DFT results

| compound | symmetry | theory | result |
|---|---|---|---|
| Ni$_{2}$HfSi$_{2}$ | P4/nmm, #129 | r2SCAN | d$_{NN}$(Ni–Si) 2.21 Å; d$_{NN}$(Hf–Si) 2.81 Å |
| Cr$_{4}$Si$_{2}$O$_{7}$Br$_{2}$ | Pc, #7 | r2SCAN+U | d$_{NN}$(Si–O) 1.61 Å; d$_{NN}$(Cr–O) 1.96 Å; d$_{NN}$(Cr–Br) 2.54 Å |
| Li$_{6}$Mn$_{5}$FeB$_{6}$O$_{18}$ | Pm, #6 | r2SCAN+U | d$_{NN}$(B–O) 1.38 Å; d$_{NN}$(Li–O) 1.93 Å; d$_{NN}$(Mn–O) 2.06 Å; d$_{NN}$(Fe–O) 2.09 Å |
| Ag6Au5Sb | Immm | r2SCAN | d$_{NN}$(Ag–Au) 2.87 Å; d$_{NN}$(Au–Sb) 2.95 Å |